DFT results

[r2SCAN+U] perovskite TlCrO3, (010) slab, outermost layer TlO, subsurface O: work function Φ = 4.8 eV
[DFT (r2SCAN)] PdPt2 (I4/mmm, no. 139), (101) slab, outermost layer Pd, subsurface Pt: work function Φ = 5.0 eV
[r2SCAN+rVV10] C45H27EuO6 (P1), (01-1) surface, ending in H over H (out of H2C), 2 C (out of 3 C), H, 2 C, H2C (out of H3C) and 2 C: work function Φ = 4.3 eV
[DFT (r2SCAN)] TiWN2 (P4/mmm, no. 123), (001) slab, outermost layer WN, subsurface TiN: work function Φ = 3.5 eV
[DFT (r2SCAN)] Cu3Se2 (P-421m), (110) surface, ending in Cu over Se: work function Φ = 5.5 eV
[DFT (r2SCAN)] ordered W0.25Mo0.75 (Fm-3m, no. 225), (111) slab, outermost layer half a layer of Mo, subsurface Mo and W: work function Φ = 4.0 eV
[DFT (r2SCAN)] Y7In3N2 (Cmmm), (001) surface, ending in Y2In3 over Y5N2: work function Φ = 3.2 eV
[DFT (r2SCAN)] Ba2Pd5Ge4 (Cmce, no. 64), (110) slab, outermost layer Pd, subsurface Ge and Ba: work function Φ = 3.3 eV
[DFT (r2SCAN)] La4Ge3 (I-43d, no. 220), (100) slab, outermost layer half a layer of Ge, subsurface 2 La: work function Φ = 2.0 eV
[DFT (r2SCAN)] HfZr3N (Pmn21, no. 31), (001) slab, outermost layer half a layer of N, subsurface HfZr3: work function Φ = 4.3 eV
[DFT (r2SCAN)] TbMgCo4 (F-43m, no. 216), (110) slab, outermost layer TbMgCo2, subsurface 2 Co: work function Φ = 3.3 eV
[DFT (r2SCAN)] PrNi2In (Pmma, no. 51), (101) slab, outermost layer Ni, subsurface In: work function Φ = 4.2 eV
[DFT (r2SCAN)] ScCrPd6 (P4/mmm, no. 123), (100) slab, outermost layer ScCrPd2, subsurface 4 Pd: work function Φ = 4.3 eV
[DFT (r2SCAN)] CaZn5 (P6/mmm, no. 191), (10-11) slab, outermost layer half a layer of Zn, subsurface CaZn2: work function Φ = 3.7 eV
[DFT (r2SCAN)] MnP-type iron(III) phosphide, (001) slab, outermost layer P, subsurface Fe: work function Φ = 5.2 eV
[DFT (r2SCAN)] SrLa3Cr4O12 (Cm, no. 8), (110) slab, outermost layer 2 O, subsurface O and La2Cr2: work function Φ = 4.9 eV